{"compound": "N2O adsorbed on bare Mo(110)", "system": "coverage 0.89 per nm², reacted: split into N2 (on Mo) and O (on Mo), 1 N-O bond opened", "method": "rev-vdW-DF2", "remark": "the same calculation in r2SCAN+rVV10 missed its lab check; other products may be lower", "energy of reactive adsorption from the gas phase, negative for exothermic adsorption [eV]": -6.04}